Task: estimate the AMSET without the carriers' screening of phonons (r2SCAN's bands fitted to HSE06's, with spin-orbit coupling) result for Mg3Se2S (Cc, no. 9).
Answer: polar optical phonon (POP) fraction of intrinsic electron scattering at 900 K 96 %, AMSET peak σS² along the most favourable axis divided by σS² along the least favourable axis at equal n-type doping and 900 K 1.2, (S²σ)_max along the best-performing axis (n-type, T = 900 K, AMSET) 4.7 μW/(cm K²), electron conductivity σn at 900 K (10¹⁹ electrons/cm³, AMSET) 42 S/cm and AMSET-calculated mobility at 900 K for an electron concentration of 10¹⁹ cm⁻³ 26 cm² V⁻¹ s⁻¹

Task: estimate the Boltzmann equation in r2SCAN+rVV10 result for wurtzite CdTe.
Answer: coherence fraction κC/(κP + κC) at 300 K from r2SCAN BTE calculations 1.48 %, lattice thermal conductivity anisotropy κ_max/κ_min at 300 K (dispersion-corrected r2SCAN) 1.06, lattice thermal conductivity along the least conductive direction at 300 K (dispersion-corrected r2SCAN) 3.75 W/(m·K), r2SCAN+vdW average phonon linewidth-to-frequency ratio at 300 K 3.0 % and orientation-averaged phonon thermal conductivity at 300 K from r²SCAN Boltzmann transport calculations 3.83 W/(m·K)
Experiment gives CdTe (zincblende, F-43m) a thermal conductivity of 0.06 W/(cm K).

Task: estimate the r2SCAN+rVV10 result for GaPd2Ba (Pmmn, no. 59).
Answer: net transport spin polarization along the majority-spin direction 0.00 %, square root of the Fermi-surface average of v_F² 7.01 10⁵ m/s, lowest intraband plasma frequency over all polarization directions 2.04 eV, ρλ product 21.1 10⁻¹⁶ Ω m², ρλ along the best axis 13.9 10⁻¹⁶ Ω m² and worst-axis ρλ product 56.8 10⁻¹⁶ Ω m²

Q: What does r2SCAN+U+rVV10 give for ordered K1.5Na0.5FeO4 (P-3m1, no. 164)?
A: The density is 3.01 g/cm^3 and the decomposition energy (negative if stable) is 97 meV atom⁻¹.

Q: What does phonons alone in r2SCAN, at 300 K give for Nb2TiC3 (P-3m1, no. 164) (spin-orbit: if heavy)?
A: The resistivity due to electron-phonon scattering at 300 K is 22.08 micro-ohm cm and the electron MFP at 300 K (r²SCAN, incl. SOC correction if any) is 4.4 nm.

Task: estimate the r²SCAN result for AlB2-type NbB2 (P6/mmm, no. 191).
Answer: intermediate-to-maximum principal plasma frequency ratio 0.96, fraction of incident solar radiation absorbed by a flat surface 25 %, daylight transmittance at a film thickness of 10 nm 23 %, −ε1/ε2 at 633 nm 0.66, reflectance (633 nm) 69 % and difference in %R between polarizations (λ = 633 nm) 2 points

Q: What does r²SCAN give for CuNi2B (C2/m, no. 12)?
A: The r2SCAN resistivity of a square wire of width 8 nm at 300 K, including any spin-orbit correction is 16.0 micro-ohm cm, the Drude relaxation time at 300 K (r2SCAN, with any spin-orbit correction) is 23.7 fs, the phonon-limited resistivity at 77 K from the Ziman formula (r2SCAN, including any spin-orbit correction) is 1.09 micro-ohm cm, the Drude plasma frequency from r2SCAN, SOC-corrected where applicable is 4.74 eV, the temperature coefficient of the phonon-limited resistivity at 300 K (r2SCAN, with any spin-orbit correction) is 0.406 % per K and the resistivity along the most resistive direction divided by that along the least resistive (r²SCAN, any spin-orbit correction included) is 2.00.

Q: What does r2SCAN+DMFT at 600 K with a fixed double counting give for Co21Mo2B6 (Fm-3m, no. 225)?
A: The relative resistivity variation (assumed scattering rate 1/τ → 0.1/τ) is 35 %, the paramagnetic-state power factor at 600 K from dynamical mean-field theory is 0.0 μW/(cm K²) and the electronic contribution to the thermal conductivity of the paramagnetic phase at 600 K (DMFT) is 16.5 W/(m·K).

Task: estimate the Boltzmann equation in r2SCAN result for MnSmSbO (P4/nmm, no. 129).
Answer: coherence fraction κC/(κP + κC) at 300 K from r2SCAN BTE calculations 1.51 % and average frequency-normalised phonon broadening at 300 K at the r2SCAN level 1.2 %

Q: What does r²SCAN give for Al2Zn2S5 (P21, no. 4)?
A: The bulk modulus B0 is 47 GPa.

Task: estimate the r²SCAN result for the (11-22) Be2Hf surface (P6/mmm, no. 191).
Answer: E_vac − EF 3.95 eV

Q: What does r²SCAN give for Heusler GaNi2Sc?
A: The r2SCAN plasma frequency is 5.39 eV, the r2SCAN resistivity of a square wire of width 8 nm at 300 K is 26.4 micro-ohm cm, the phonon contribution to the resistivity at 77 K (Ziman formula, r2SCAN meta-GGA) is 3.79 micro-ohm cm, the electron transport lifetime τtr at 300 K (Drude model, r2SCAN) is 8.5 fs, the temperature coefficient of resistivity (TCR) due to electron-phonon scattering at 300 K, calculated with r2SCAN is 0.351 % per K and the resistivity ratio of the least conductive to the most conductive direction at the r2SCAN level is 1.00.

Task: estimate the r²SCAN result for Ag4SiO4 (P42/n).
Answer: maximum directional lattice thermal conductivity at 300 K from the Boltzmann transport equation with r2SCAN 1.15 W/(m·K)

Task: estimate the r²SCAN result for Pd4Al3Ge (R3).
Answer: net transport spin polarization along the majority-spin direction 0.00 %, lowest intraband plasma frequency over all polarization directions 4.53 eV, maximum directional plasma frequency ωp,max 4.58 eV, ρλ product 19.1 10⁻¹⁶ Ω m², ρλ along the best axis 19.0 10⁻¹⁶ Ω m² and worst-axis ρλ product 19.2 10⁻¹⁶ Ω m²

Q: What does r2SCAN+rVV10 give for DySb3S6 (P21/m) (remark: 4f levels left out)?
A: The calculated Kane energy parameter of the lowest vertical band-to-band transition is 0.27 eV.

Task: estimate the GGA-PBEsol result for the (114) Ni13Ti3 surface (P4/mmm, no. 123).
Answer: E_vac − EF 5.01 eV

Task: estimate the r2SCAN with independent particles and HSE06's gap, at long wavelengths result for TiLi2TeO6 (Pnn2, no. 34).
Answer: IPA birefringence Δn(0) in the static limit 0.106 and index of refraction n(λ → ∞) at the independent-particle level 1.97

Task: estimate the r2SCAN+rVV10 result for the (101) AlMg2CuSe4 surface (I-42m, no. 121).
Answer: γ_surf 0.66 J m-2

Q: What does MPB, on r2SCAN+rVV10 with the gap of HSE06 give for Ga7Te10 (R32, no. 155)?
A: The minimum pitch between two waveguides at 1550 nm is 1191 nm.

Q: What does r2SCAN+U give for AlCrW2O8 (Cm)?
A: The modulus of elasticity in shear is 110 GPa and the Young's modulus is 285 GPa.

Q: What does r²SCAN give for the (110) surface of Bi2WO6 (Aea2)?
A: The IP is 6.43 eV.

Task: estimate the the Boltzmann equation for a metal (on r2SCAN's electron-phonon coupling, with PBEsol's spin-orbit correction) result for WTiB2 (Amm2, no. 38).
Answer: electron MFP at 300 K (r²SCAN, incl. SOC correction if any) 18.1 nm, resistivity due to electron-phonon scattering at 300 K 12.83 micro-ohm cm, r2SCAN resistivity of a square wire of width 8 nm at 300 K, including any spin-orbit correction 28.0 micro-ohm cm, Drude relaxation time at 300 K (r2SCAN, with any spin-orbit correction) 28.6 fs, resistivity along the most resistive direction divided by that along the least resistive (r²SCAN, any spin-orbit correction included) 1.58 and phonon-limited resistivity at 300 K along the most conductive direction (r2SCAN, with any spin-orbit correction) 11.14 micro-ohm cm

Task: estimate the r2SCAN with independent particles and HSE06's gap, where absorption reaches 1 per μm result for BeCu2GeS4 (I-42m, no. 121) (gap: HSE06, wavelength: 589, thickness: 500) (remark: by direct transitions alone, 0.12 eV above the indirect gap).
Answer: photon energy at which the absorption coefficient reaches 1 μm⁻¹ 1.76 eV

Q: What does r2SCAN+D4 give for BiTeBr (P3m1)?
A: The average volume per atom is 35.6 Å³ per atom.

Q: What does r²SCAN give for Fe3Mn (Pm-3n, no. 223)?
A: The formation energy from the elements is 0.12 eV per atom.

Q: What does r2SCAN+rVV10 give for ZnNa4P2 (R-3m, no. 166)?
A: The bulk modulus B0 is 27 GPa.

Q: What does r2SCAN+U give for Ni3K2F8 (R-3m, no. 166)?
A: The average volume per atom is 14.9 Å³ per atom.

Task: estimate the Boltzmann equation in PET-MAD, on a structure that the potential relaxed and DFT didn't, with Ca's mass set to 24.3 result for CaMgZnP2 (P3m1) (temperature: 300, mass of: Ca, mass: 24.3).
Answer: proportion of lattice thermal conductivity due to intermode tunnelling at 300 K (Boltzmann transport, ML interatomic potential, modified mass for one element) 2.63 %, proportion of heat-carrying phonon scattering due to 4-phonon interactions at 300 K (Peierls-Boltzmann equation, machine-learning force field, one element assigned a different mass) 5.7 %, Λ50 at 300 K (phonon BTE, MLIP, mass of one element changed) 26.4 nm, phonon BTE thermal conductivity in the a direction at 300 K from an ML potential with a modified mass for one atomic species 5.27 W/(m·K), κL along b at 300 K (BTE, MLIP, one element's mass modified) 5.27 W/(m·K) and lattice thermal conductivity along the c axis at 300 K (BTE, machine-learning potential) with the atomic mass of one element changed 3.52 W/(m·K)

Task: estimate the r²SCAN result for MnSc2S4 (Fd-3m).
Answer: net magnetization 0.00 μ_B/atom

Q: What does HSE give for MgCd7O8 (P3m1)?
A: The formation energy from the elements is -1.22 eV per atom.

Q: What does r2SCAN+U give for CuBa2TeO6 (I4/mmm, no. 139)?
A: The bulk modulus B0 is 121 GPa.

Q: What does PBEsol, with HSE06's band energies give for HgCd2S3 (Cc)?
A: The τm (holes) is 18 fs, the full-matrix-element hole mobility along the axis where it is largest is 46 cm² V⁻¹ s⁻¹, the abs(S) at nh = 10¹⁸ cm⁻³ (same model) is 540 μV/K, the valence-band DOS mass m*_DOS based on HSE06 band energies is 1.73 m_0, the product of the electron mobility and the 3/2 power of the relative DOS effective mass is 33 cm² V⁻¹ s⁻¹ and the p-type weighted mobility μp(md*/m0)^(3/2) is 95 cm² V⁻¹ s⁻¹.